Computed values

| Formula | Case | Theory | Remark | Local s spin magnetization inside the PAW sphere [electrons] | p-projected spin density integrated over the atomic PAW sphere [electrons] | nd↑ − nd↓ in the atom's PAW sphere [electrons] |
|---|---|---|---|---|---|---|
| amorphous form of InGaZnO₄ | Ga atom (neighbours O at 1.81, 1.85 and 1.87 Å; nearest metal Ga at 3.10 Å; 1.8 Å from the defect) with the most spin in its sphere at an O vacancy (charge +1; the missing O was bonded to 1 In, 1 Ga and 2 Zn; nearest metals Ga at 1.8 Å, Zn at 2.1 Å, Zn at 2.1 Å, In at 2.7 Å and In at 3.2 Å) | r2SCAN meta-GGA | a learned potential made the glass; this form is never the stable one in HSE06 | 0.063 | 0.077 | 0.012 |